OsSbV<sub>14</sub> in Pm-3m, no. 221; PBEsol, at 300 K with vibrations; volume at 300 K with vibrations by PBEsol: 13.53 Å³ per atom
As<sub>3</sub>KO<sub>12</sub>Zr<sub>2</sub> in R-3c, no. 167; HSE06; calculated band gap: 6.3 eV
B<sub>2</sub>Co<sub>2</sub>Nd in P2<sub>1</sub>/c, no. 14; r2SCAN, Reuss's bound at 300 K; Reuss bulk modulus at 300 K by r2SCAN: 169.4 GPa
BaTl<sub>3</sub> in Cmcm, no. 63; isotropic Eliashberg theory in PBEsol; superconducting temperature by isotropic Eliashberg theory: 1.7 K